First-principles data

double perovskite Ca₂CrO₆Sb was studied in HSE12s, where its calculated band gap equals 4.48 eV. the N₅Nb₂Ti₂Zr (110) surface (space group I4mm) (d_slab = 4.4 Å) was studied in r²SCAN+D3(BJ), where its surface energy equals 1.78 J/m2.